[PET-OMat-S (machine-learned potential)] tetragonal HfTi3S8 (I-42m): enthalpy of formation = -1.06 eV atom⁻¹
[DFT-PBEsol] hexagonal Sn2CS (P63/mmc): enthalpy of formation = 0.43 eV atom⁻¹
[r2SCAN+D3(BJ)] Mo2SSe2Te (P3m1), P3m1 order with 27% unlike pairs: configurational energy relative to the ordered P3m1 structure containing 31% unlike pairs = -2.630 meV atom⁻¹
[HSE06@PBE] monoclinic GeSi2N4 (Pm): calculated bandgap energy = 5.23 eV
[DFT-r2SCAN] trigonal MgGeN2 (magnesium germanium nitride) (P3m1): lowest zone-center optical phonon frequency (negative if imaginary) = 165.7 cm⁻¹
[DFT (LDA)] orthorhombic HfPdSi4 (F222), at 20 GPa: density of electronic states g(E) within roughly 0.2 eV on either side of the Fermi level = 0.453 states/eV per atom
[DFT-PBE] zinc-blende AlP (F-43m): electron effective mass = 0.33 m_e
[DFT-r2SCAN] orthorhombic BaSrHfTiO6 (Pmm2): calculated bandgap energy = 3.00 eV